DFT results

crystal & symmetry & system & method & remark & result \\
\hline
Cs2RuZnC6N6 & Fm-3m & - & LDA & doubtful: it includes the strain energy of another functional's geometry & formation energy per atom -0.25 eV/atom \\
MgNiPtZn & F-43m & - & GGA-PBEsol & without LO-TO splitting & highest phonon wavenumber at q = 0 (without LO–TO splitting) 321 cm-1 \\
RhCuO$_2$ & P6$_3$/mmc, No. 194 & - & GGA-PBEsol & - & softest optical mode frequency at q = 0 (negative if unstable) 40.04 cm-1; Tr(κ$_L$)/3 at 300 K 55.23 W/(m·K); lattice thermal conductivity κ$_⊥$ (normal to c) at 300 K 57.11 W/(m·K); phonon thermal conductivity along the c-axis at 300 K 51.49 W/(m·K); mean κ$_{lat}$ of the monoisotopic crystal at T = 300 K 56.21 W/(m·K) \\
ScCoFeGe2 & I-4m2 & -0.75% biaxial strain in the (001) plane & GGA-PBEsol & - & softest optical mode frequency at q = 0 (negative if unstable) 143.2 cm-1 \\
Y3Ir2Cu & P4/mmm & - & MACE-MPA-0 (machine-learned potential) & - & softest optical mode frequency at q = 0 (negative if unstable) 60.05 cm-1 \\
copper germanide & Pm$\bar{3}$m, No. 221 & - & LDA & - & calculated energy gap 0.00 eV \\
Hg$_2$Cd$_6$Se$_5$Te$_3$ & P3m1, No. 156 & - & MGGAC & - & CBM effective mass 0.13 m_0 \\
BiPtTe & Pmn2$_1$, No. 31 & with the lattice vectors of PtSbTe & MACE-MPA-0 (machine-learned potential) & without LO-TO splitting & highest phonon wavenumber at q = 0 (without LO–TO splitting) 170 cm-1 \\
Sr2CdI6 & P-31m & - & rVV10 & - & G$_{Hill}$ 6.60 GPa; Hill-averaged Young's modulus 17.31 GPa; C11 29.22 GPa; C12 10.21 GPa; C13 9.74 GPa; C33 20.95 GPa \\
ClBr & P2$_1$/c, No. 14 & - & PET-OMAD-S+D3(BJ) (machine-learned potential) & - & mean atomic volume 27.6 Å3/atom \\
KRhSe2 & R-3m & - & GGA-PBEsol & - & mean atomic volume 22.2 Å3/atom \\
ordered GaTe$_{0.25}$Se$_{0.25}$S$_{0.5}$ & Cm & +2% biaxial strain in the (100) plane, other dimensions held & r2SCAN+rVV10 & - & calculated minimum vertical band gap 0.927 eV \\